With r²SCAN+rVV10, we obtain for cubic francium chloride (Fm-3m, #225) an electron density-of-states effective mass of 0.36 m_0, an effective density of states in the conduction band at room temperature of 5.4e+18 cm^-3, an energy distance from the lowest conduction band to the next of 2.50 eV, a m_h* of 1.7 m_0, a m_h* (DOS) of 7.4 m_0 and a valence-band effective DOS at room temperature of 5e+20 cm^-3. Calculations on orthorhombic AgPdSbS3 (P2_12_12_1, #19) with r2SCAN yield a CBM effective mass of 1.30 m_0.